Calculated properties

We ran RPBE-D3//r²SCAN+rVV10 on acetylacetone (enol) adsorbed on Si(100)-(2×1), with one OH and one H on each dimer, and every OH on the same side of the row (molecular adsorption, coverage 0.85 nm⁻²) (remark: not checked against measurements; at best metastable, as a reacted form is lower in r2SCAN+rVV10) and found that its E_ads (negative for stable adsorption) is -0.61 eV.